{"compound": "hcp cobalt", "system": "point defect Cr_{Co}", "method": "DFT (PBEsol)", "local moment on the solute [μB]": -1.8, "change in the total moment from the defect [μB]": -6.0}
{"compound": "Ni", "space_group": "Fm-3m", "system": "Sn on Ni's site", "method": "RPBE", "local moment on the solute [μB]": -0.1, "change in the total moment from the defect [μB]": -2.7}
{"compound": "alpha-Ti", "space_group": "P63/mmc", "system": "Co on Ti's site", "method": "r2SCAN meta-GGA", "local moment on the solute [μB]": 1.6, "change in the total moment from the defect [μB]": 2.0}
{"compound": "fcc gold", "system": "nearest-neighbor W_{Au}–V_{Au} pair, lowest-energy structure on the migration pathway", "method": "RPBE", "local moment on the solute [μB]": 1.3, "change in the total moment from the defect [μB]": 2.2}
{"compound": "Al", "space_group": "Fm-3m", "system": "vanadium (V, which isn't a vacancy) on Al's site next to a vacancy of Al, in the lowest form on its migration path", "method": "r2SCAN meta-GGA", "local moment on the solute [μB]": 1.6, "change in the total moment from the defect [μB]": 1.7}
{"compound": "face-centered cubic iridium", "system": "point defect Co_{Ir}", "method": "DFT (PBEsol)", "local moment on the solute [μB]": 1.0, "change in the total moment from the defect [μB]": 1.2}